DFT results

the spin-polarised Bethe-Salpeter equation (on G0W0's levels from HSE06) run on TcBa₂Si₇O₁₈ [P312, trigonal] finished: lowest ligand-field (d→d) transition energy in the Bethe-Salpeter approach = 3.57 eV